When Au3TaTe4 (space group P-43m) is calculated with PET-OMat-S (machine-learned potential), the lowest optical phonon at the zone centre (negative if imaginary) is 33.02 cm⁻¹, the mean lattice thermal conductivity at 300 K is 1.073 W/(m K) and the mean lattice thermal conductivity at 300 K with a single isotope of each element is 1.074 W/(m K).

We ran HSEsol on Li2AuAs (space group P63/mmc) and found that its lowest optical phonon at the zone centre (negative if imaginary) is 11.70 cm⁻¹.

When ordered In0.75Al0.25Sb0.25As0.75 (space group Cm) is calculated with r2SCAN, the lowest optical phonon at the zone centre (negative if imaginary) is 40.21 cm⁻¹.

When Ag2ZnSiS4 (space group Pc) (-1% uniaxial strain along [001]) is calculated with MACE-MPA-0 (machine-learned potential), the lowest optical phonon at the zone centre (negative if imaginary) is 28.98 cm⁻¹.